First-principles data

Calculations on initially bare Si0.5Ge0.5(100), with buckled dimers (p(2×2)), after adsorbing 6.5 HCl per nm² (1.23 nm² cell) with r2SCAN+rVV10 (remark: a rebuilt layer, which a real surface needn't reach; one random arrangement of the alloy) yield a pre-modification mean Bader charge of surface Ge that becomes bonded to 1 added H of -0.01 e, a mean Bader charge of surface Ge bonded to 1 added H, after modification of 0.31 e, a mean length of the intact back bonds to Ge, Si before the modification (surface Ge bonded to 1 H of the added atoms) of 2.505 Å and a mean length of the intact back bonds to Ge, Si after the modification (surface Ge bonded to 1 H of the added atoms) of 2.434 Å.
Calculations on initially bare Ni(111), after adsorbing 4.8 S per nm² (0.62 nm² cell) with r2SCAN+rVV10 yield a pre-modification mean Bader charge of surface Ni that becomes bonded to 1 added S of -0.04 e, a mean Bader charge of surface Ni bonded to 1 added S, after modification of 0.10 e, an initial mean bond distance to back-bonded Ni neighbors, intact bonds, for surface Ni that takes up 1 added S of 2.445 Å and a mean Ni–Ni back-bond length after modification, intact back bonds of surface Ni bonded to 1 added S of 2.453 Å.
Calculations on initially bare a-Al2O3 with 7.2 HCl adsorbed per nm² (1.11 nm² cell) with r2SCAN+rVV10 (remark: a rebuilt layer, which a real surface needn't reach; one patch of a glass that a learned potential made) yield a pre-modification mean Bader charge of surface O that becomes bonded to 1 added H of -1.70 e, a mean Bader charge of surface O bonded to 1 added H, after modification of -1.52 e, a mean interatomic distance, prior to modification, along the O–Al back bonds that stay intact, for surface O binding 1 added H of 1.748 Å and a post-modification average O–Al back-bond distance (unbroken bonds) at surface O sites with 1 added H of 1.833 Å.
Calculations on initially bare anatase TiO2(101), after adsorbing 0.9 HBr per nm² (1.16 nm² cell) with r2SCAN+rVV10 yield a pre-modification mean Bader charge of surface O that becomes bonded to 1 added H of -1.04 e, a mean Bader charge of surface O bonded to 1 added H, after modification of -1.24 e, a mean interatomic distance, prior to modification, along the O–Ti back bonds that stay intact, for surface O binding 1 added H of 1.829 Å and a post-modification average O–Ti back-bond distance (unbroken bonds) at surface O sites with 1 added H of 2.008 Å.
Calculations on initially clean Pd(111) after adsorption of 7.6 H atoms per nm² (0.79 nm² cell) with r2SCAN+rVV10 (remark: its electronic state is in doubt; r2SCAN+rVV10's magnetism here may be an artefact) yield a pre-modification mean Bader charge of surface Pd that becomes bonded to 1 added H of -0.04 e, a mean Bader charge of surface Pd bonded to 1 added H, after modification of 0.01 e, an initial mean bond distance to back-bonded Pd neighbors, intact bonds, for surface Pd that takes up 1 added H of 2.754 Å and a mean Pd–Pd back-bond length after modification, intact back bonds of surface Pd bonded to 1 added H of 2.751 Å.
With r2SCAN+rVV10, we obtain for initially bare monoclinic HfO2(-111), after replacing 5.3 O per nm² by 2 F each (1.31 nm² cell) a pre-modification mean Bader charge of surface Hf that becomes bonded to 2 added F of 2.69 e, a mean Bader charge of surface Hf bonded to 2 added F, after modification of 2.76 e, a mean interatomic distance, prior to modification, along the Hf–O back bonds that stay intact, for surface Hf binding 2 added F of 2.119 Å and a post-modification average Hf–O back-bond distance (unbroken bonds) at surface Hf sites with 2 added F of 2.128 Å.
With r2SCAN+rVV10, we obtain for hydroxylated rutile SnO2(110), with 4.7 terminal OH and 4.7 bridging OH per nm², after adsorbing 4.7 HCl per nm² (1.29 nm² cell) (remark: sensitive to the slab's thickness) a pre-modification mean Bader charge of surface Sn that becomes bonded to 1 added Cl of 2.60 e, a mean Bader charge of surface Sn bonded to 1 added Cl, after modification of 2.54 e, a mean interatomic distance, prior to modification, along the Sn–O back bonds that stay intact, for surface Sn binding 1 added Cl of 2.078 Å and a post-modification average Sn–O back-bond distance (unbroken bonds) at surface Sn sites with 1 added Cl of 2.073 Å.
With r2SCAN+rVV10, we obtain for initially bare wurtzite ZnO(10-10), after replacing 4.5 O per nm² by 2 Cl each (1.34 nm² cell) (remark: a rebuilt layer, which a real surface needn't reach) a pre-modification mean Bader charge of surface Zn that becomes bonded to 1 added Cl of 1.27 e, a mean Bader charge of surface Zn bonded to 1 added Cl, after modification of 1.27 e, a mean interatomic distance, prior to modification, along the Zn–O back bonds that stay intact, for surface Zn binding 1 added Cl of 1.940 Å and a post-modification average Zn–O back-bond distance (unbroken bonds) at surface Zn sites with 1 added Cl of 1.950 Å.
With r2SCAN+rVV10, we obtain for a rearranged form of amorphous InGaZnO4 with OH, after adsorbing 1.7 HF per nm² (1.16 nm² cell) (remark: a rebuilt layer, which a real surface needn't reach; one patch of a glass that a learned potential made) a pre-modification mean Bader charge of surface Ga that becomes bonded to 1 added F of 1.91 e, a mean Bader charge of surface Ga bonded to 1 added F, after modification of 2.02 e, a mean interatomic distance, prior to modification, along the Ga–O back bonds that stay intact, for surface Ga binding 1 added F of 1.858 Å and a post-modification average Ga–O back-bond distance (unbroken bonds) at surface Ga sites with 1 added F of 1.915 Å.
Calculations on the previously adsorbate-free (100) face of MgO loaded with 5.7 HF per square nanometer (1.41 nm² cell) with r2SCAN+rVV10 (remark: a rebuilt layer, which a real surface needn't reach) yield a pre-modification mean Bader charge of surface Mg that becomes bonded to 1 added F of 1.74 e, a mean Bader charge of surface Mg bonded to 1 added F, after modification of 1.75 e, a mean interatomic distance, prior to modification, along the Mg–O back bonds that stay intact, for surface Mg binding 1 added F of 2.100 Å and a post-modification average Mg–O back-bond distance (unbroken bonds) at surface Mg sites with 1 added F of 2.101 Å.
Calculations on AlN(10-10), with one F on each top Al and one H on each top N, after adsorbing 6.5 HF per nm² (0.93 nm² cell) with r2SCAN+rVV10 (remark: a rebuilt layer, which a real surface needn't reach) yield a mean Bader charge before the modification, lifted surface N bonded to 2 H of the added atoms of -2.09 e, a mean Bader charge after the modification, lifted surface N bonded to 2 H of the added atoms of -1.24 e, an average pre-modification N–Al bond distance over the unbroken backbonds of lifted surface N coordinated to 2 added H of 1.893 Å and an average length of the remaining back bonds to Al on the modified surface, for lifted surface N binding 2 added H of 2.034 Å.
Calculations on initially bare Al(111), after adsorbing 14.5 H per nm² (0.83 nm² cell) with r2SCAN+rVV10 (remark: a rebuilt layer, which a real surface needn't reach) yield a mean Bader charge before the modification, lifted surface Al bonded to 4 H of the added atoms of 0.01 e, a mean Bader charge after the modification, lifted surface Al bonded to 4 H of the added atoms of 2.29 e, an initial (pre-modification) average length of the surviving Al–Al back bonds of a lifted surface Al that gains 4 H from the added atoms of 2.820 Å and a mean Al–Al back-bond length after modification (intact bonds, lifted surface Al bound to 4 added H) of 3.046 Å.